Computed values

formula & case & theory & remark & Bader charge on Ta in the ground state [e] & Ta Bader charge (core-hole state, incl. hole charge) [e] & range (max − min) of Ta 4f7/2 shifts over like atoms in the initial-state approximation [eV] \\
\hline
adsorbate-free Ta (110) facet & surface Ta atom (bonded to 10 Ta, and to In of the adsorbate; level with the adsorbate-free surface's top heavy atom; one of 3 alike) beside reacted InMe3 (split into CH3In (on Ta) and 2 × CH3 (on Ta)), areal coverage of 0.81 per square nanometer & r2SCAN on r2SCAN+rVV10 geometries & other products may be lower & -0.09 & -0.84 & 0.10 \\